DFT results

## clean W(110), one impact of a neutral 25 eV Ar atom, at normal incidence, aiming point 0.1 Å from the center of the largest gap between surface atoms, line of incidence 1.57 and 1.73 Å from two surface W atoms, substrate at 0 K, depths relative to the highest substrate atom, positive into the substrate
r2SCAN molecular dynamics results
remark: one trajectory, not a mean
projectile KE after 1.2 fs: 25.02 eV
projectile KE after 7.1 fs: 24.92 eV
projectile KE after 13 fs: 24.48 eV
projectile KE after 19.1 fs: 23.08 eV
projectile KE after 25.4 fs: 19.29 eV
projectile KE after 33 fs: 8.80 eV